| crystal | case | method | remark | IP [eV] |
|---|---|---|---|---|
| WSSe | isolated sheet, -0.75% biaxial strain in its plane | GGA-PBE | doubtful | 5.8 |
| MgSn$_{2}$O$_{3}$ | isolated sheet, +4% uniaxial strain along a shortest lattice vector, other dimensions held | DFT-LDA | - | 5.1 |
| indium monotelluride (InTe) | isolated sheet, on the lattice of InSe | PBE0@PBE | - | 5.8 |
| AlGa$_{2}$Sb$_{3}$S$_{9}$ | isolated sheet | GGA-PBEsol | doubtful | 5.9 |
| lead(II) fluoride (PbF$_{2}$) | isolated sheet | GGA-PBEsol | - | 6.8 |
| vanadium(V) oxide (V$_{2}$O$_{5}$) | isolated sheet, +3% uniaxial strain along a shortest lattice vector, other dimensions held | HSE | - | 9.8 |
| diphosphorus triselenide (P$_{2}$Se$_{3}$) | isolated sheet | r²SCAN | - | 5.6 |
| BiScSeTe$_{2}$ | isolated sheet, +4.8% uniaxial strain along a shortest lattice vector, other dimensions held | r²SCAN | - | 5.7 |
| GeSb2STe3 | sheet, -1.5% uniaxial strain in its plane, at right angles to a shortest lattice vector | GGA-PBEsol | doubtful | 4.8 |
| In$_{3}$GaSe$_{3}$S | isolated sheet | HSE06@PBE | doubtful | 6.4 |
| ScTeCl | isolated sheet, +2% uniaxial strain along a shortest lattice vector, other dimensions held | r2SCAN+rVV10 | - | 7.2 |
| In$_{2}$Ga$_{4}$Se$_{3}$S$_{3}$ | isolated sheet | GGA-PBEsol | doubtful | 6.0 |
| HfZrS$_{2}$Se$_{2}$ | isolated sheet | HSE06@PBE | - | 6.3 |
| CuSbBr$_{4}$ | isolated sheet | DFT-LDA | - | 5.1 |
| Bi2ScSbSe2Te4 | sheet | GGA-PBE | doubtful | 5.4 |
| hafnium disulfide (HfS$_{2}$) | isolated sheet, +3% uniaxial strain in its plane, at right angles to a shortest lattice vector, other dimensions held | GGA-PBEsol | - | 6.3 |